Simulation summary

Within DFT-PBEsol, the (001) surface of AgAs2 in Pnnm (4.5 Å film) (remark: doubtful: it includes the strain energy of another functional's geometry) is found to have a specific surface energy of 0.80 J/m^2.
a Bh-ordered CoPt(112̄0) slab (8.0 Å thick layer) was studied in MACE-MPA-0 (machine-learned potential), where its specific surface energy equals 2.02 J/m^2.
Within PET-OMat-S (machine-learned potential), an orthorhombic MoPt₂(001) slab in Immm, orthorhombic (16.5 Å thick layer) is found to have a specific surface energy of 2.11 J/m^2.
Within DFT-PBE, the (11-20) surface of Ti2PBr in P-6m2 (8.4 Å film) is found to have a specific surface energy of 1.11 J/m^2.
a delafossite copper indium oxide(101̄0) slab (4.8 Å thick layer) was studied in PET-OMAD-S (machine-learned potential), where its specific surface energy equals 1.45 J/m^2.
a B20 nickel monosilicide(001) slab in P2₁3, cubic (11.3 Å thick layer) was studied in DFT-PBE, where its specific surface energy equals 0.82 J/m^2.
an orthorhombic dicalcium stannide(001) slab (9.6 Å thick layer) was studied in rev-vdW-DF2 (remark: doubtful: it includes the strain energy of another functional's geometry), where its specific surface energy equals 1.03 J/m^2.
a tetragonal SrAl₄(100) slab in I4/mmm, tetragonal (4.4 Å thick layer) was studied in DFT-PBEsol, where its specific surface energy equals 0.96 J/m^2.
Within revPBE, a monoclinic hafnium(IV) oxide(010) slab in P2₁/c, monoclinic (7.8 Å thick layer) (remark: doubtful: it includes the strain energy of another functional's geometry) is found to have a specific surface energy of 2.33 J/m^2.
Within DFT-PBEsol, an AlB2-type lutetium diboride(112̄0) slab (9.6 Å thick layer) is found to have a specific surface energy of 2.84 J/m^2.
a tetragonal NbRh(110) slab in P4/mmm, tetragonal (6.0 Å thick layer) was studied in PET-OMat-S (machine-learned potential), where its specific surface energy equals 2.27 J/m^2.
Within DFT-PBE, a cubic lanthanum(III) hydride(110) slab (7.8 Å thick layer) (remark: doubtful: it includes the strain energy of another functional's geometry) is found to have a specific surface energy of 0.63 J/m^2.
a hexagonal LiScS₂(112̄0) slab in P6̄m2, hexagonal (4.3 Å thick layer) was studied in DFT-PBEsol, where its specific surface energy equals 0.42 J/m^2.
Experimentally, Cu (fcc, Fm-3m) has a mean surface energy of 1.7 J/m². Within EAM (force field), a 4H-copper(0001) slab in P6₃/mmc, hexagonal (6.2 Å thick layer) is found to have a specific surface energy of 1.22 J/m^2.
Within DFT-PBEsol, a trigonal LaY₃O₆(112̄0) slab in P3m1, trigonal (3.7 Å thick layer) is found to have a specific surface energy of 1.13 J/m^2.
Within DFT-PBE, the (010) surface of Ta4VC5 in Immm (8.8 Å film) (remark: doubtful: it includes the strain energy of another functional's geometry) is found to have a specific surface energy of 1.53 J/m^2.
a hexagonal HfWN₂(112̄0) slab in P6̄m2, hexagonal (5.9 Å thick layer) was studied in PET-OMat-S (machine-learned potential), where its specific surface energy equals 1.94 J/m^2.
a c-boron monophosphide(110) slab (19.2 Å thick layer) was studied in DFT-PBE (remark: doubtful: it includes the strain energy of another functional's geometry), where its specific surface energy equals 1.98 J/m^2.
a trigonal Al₂GaNP₂(112̄0) slab in P3m1, trigonal (7.3 Å thick layer) was studied in PBE+D4 (remark: doubtful: it includes the strain energy of another functional's geometry), where its specific surface energy equals 0.84 J/m^2.
a trigonal InAlBAs₃(112̄0) slab in P3m1, trigonal (3.9 Å thick layer) was studied in DFT-PBE, where its specific surface energy equals 0.26 J/m^2.
Within DFT-r2SCAN, an orthorhombic CoPtGeSi(100) slab in Pmn2₁, orthorhombic (8.7 Å thick layer) is found to have a specific surface energy of 1.90 J/m^2.
a tetragonal CrTiHfN₃(110) slab in I4mm, tetragonal (4.3 Å thick layer) was studied in PET-OMat-S (machine-learned potential), where its specific surface energy equals 1.04 J/m^2.
Within revPBE+D3(BJ), the (110) surface of AuCuCd2Pb2 in F222 (9.5 Å film) (remark: doubtful: it includes the strain energy of another functional's geometry) is found to have a specific surface energy of 1.04 J/m^2.
Within PET-OMAD-S (machine-learned potential), a monoclinic AgAl₃(001) slab in C2/m, monoclinic (14.4 Å thick layer) is found to have a specific surface energy of 0.97 J/m^2.
Within DFT-r2SCAN, the (11-20) surface of LiMoC2 in R-3m (6.1 Å film) is found to have a specific surface energy of 0.97 J/m^2.
an orthorhombic Ca₂GaSb(010) slab in Amm2, orthorhombic (4.6 Å thick layer) was studied in PET-OMAD-S (machine-learned potential), where its specific surface energy equals 0.73 J/m^2.
Within DFT-r2SCAN, an orthorhombic HfW₂TiO₈(010) slab in Cmmm, orthorhombic (3.4 Å thick layer) (remark: doubtful: it includes the strain energy of another functional's geometry) is found to have a specific surface energy of 1.48 J/m^2.
Within WC, a rhombohedral CsK₃Cl₄(112̄0) slab in R3̄m, rhombohedral (9.2 Å thick layer) (remark: doubtful: it includes the strain energy of another functional's geometry) is found to have a specific surface energy of 0.25 J/m^2.
When SiO2 (quartz, P3121) is measured, the mean surface energy is 0.78 J/m² (powder). The (0001) surface of α-quartz SiO2 in P3121 (5.5 Å film) was studied in BLYP (remark: doubtful: it includes the strain energy of another functional's geometry), where its specific surface energy equals 2.11 J/m^2.
an orthorhombic In₂GaAs₂Sb(100) slab in Imm2, orthorhombic (6.5 Å thick layer) was studied in DFT-r2SCAN, where its specific surface energy equals 0.59 J/m^2.
a monoclinic NiAl₅(100) slab in C2/m, monoclinic (6.7 Å thick layer) was studied in DFT-PBE, where its specific surface energy equals 0.85 J/m^2.
Within DFT (LDA), the (11-20) surface of Al2NP in P3m1 (3.4 Å film) is found to have a specific surface energy of 0.58 J/m^2.